DFT results

an m-ZrO2 (-111) slab in vacuum (P21/c, 5 cation layers) (with 3 H2O taken up on each face per 44 Å² cell) was studied in LDA on r²SCAN+rVV10 geometries (remark: not checked against measurements; sensitive to the arrangement of H), where its magnitude of the difference between its faces' vacuum levels equals 0.00 eV.
a freestanding (100)-oriented tetragonal Hf0.5Zr0.5O2 (P42/nmc) thin film with a thickness of 8 cation layers (indexed on a 3.6 × 3.6 × 5.2 Å cell, Hf and Zr in alternate planes, with 3 H2O taken up on each face per 37 Å² cell) was studied in r²SCAN on r²SCAN+rVV10 geometries (remark: not checked against measurements; it may have no barrier to the lower form; some molecules are loosely bound and turn easily; sensitive to the arrangement of H; only metastable), where its magnitude of the difference between its faces' vacuum levels equals 0.01 eV.